Computed values

Formula  Symmetry  Functional  Remark  Total magnetic moment per atom [μ_B/atom]
CaFeO<sub>2</sub>  R-3m  r2SCAN+U  the magnetic order is undecided  0.0
Sc3WO6  R3  r2SCAN+U  -  0.0
Fe5Si2S  P4/mmm  DFT-r2SCAN  -  0.0
Zr12Co4C11N  Pmmm  DFT-PBEsol  -  0.0
ScCr3As3  P3m1  r2SCAN+rVV10  -  0.0
ordered Sc<sub>0.8</sub>In<sub>0.2</sub>N  C2/m  DFT-r2SCAN  -  0.0
AlWO<sub>4</sub>  P-1  DFT-r2SCAN  -  0.0
SrRu<sub>4</sub>O<sub>12</sub>  Im-3  DFT-r2SCAN  the magnetic order is undecided  0.2